Simulation summary

We ran r2SCAN meta-GGA on Nb₂SiS in #187 and found that its density ρ is 6.31 g cm⁻³, its atomization energy per atom is 5.93 eV per atom and its total DOS at the Fermi energy is 0.224 per eV per atom.
We ran r2SCAN meta-GGA on molybdenum sulfide (MoS₂) in #194 and found that its density ρ is 4.66 g cm⁻³ and its atomization energy per atom is 4.82 eV per atom. As measured, it has a density of 5060 kg/m³, or 5.06 g/cm³ (hexagonal, 298 K) and a cohesive energy of 5.13 eV per atom (heats of formation).
When ordered In₀.₅Ga₀.₅Cl₂ in #52 is calculated with r2SCAN+rVV10, the density ρ is 3.18 g cm⁻³, the E_hull (compound itself excluded from the hull) is -16 meV per atom and the atomization energy per atom is 3.13 eV per atom.
We ran r2SCAN+rVV10 on chalcopyrite FeCuS₂ and found that its density ρ is 4.29 g cm⁻³ and its atomization energy per atom is 4.33 eV per atom. Experiment gives it a density of 4.2 g/cm³ (chalcopyrite, approximate).